Computed values

crystal, space group, case, functional, phonon thermal conductivity in the direction of highest conductivity at 300 K from HSE06 Boltzmann transport calculations [W/m-K], average lattice thermal conductivity without isotope scattering at 300 K from the Boltzmann transport equation using HSE06 [W/m-K], HSE06-BTE ratio of four-phonon to total scattering for heat-conducting modes at T = 300 K [%], phonon MFP at 50% of cumulative κ_L at 300 K from the HSE06 Boltzmann transport equation [nm], "κ_L along a at 300 K (HSE06, BTE) [W/m-K]", HSE06-BTE κ_l ∥ b at 300 K [W/m-K]
MgAl2SiN4, I-42m, temperature: 300, HSE, 124.16, 129.34, 1.8, 169.5, 124.16, 124.16